According to optB88-vdW//r²SCAN+rVV10, the reaction tBuCOOH → O2CtBu* + H* (by O-H scission, opening one of the surface's Si-O bonds; tBuCOOH = pivalic acid) on SiOCH, modeled as methylated amorphous SiO2 with 2.8 Si-CH3 and 1.4 OH per nm² (A = 1.45 nm² per cell) (remark: r2SCAN+rVV10 missed its lab check on barriers; one patch of a glass that a learned potential made; the slab may have a lower form) has an activation barrier (from the adsorbed state) of 1.09 eV and a transition-state energy (relative to the separated reactants) of 0.04 eV.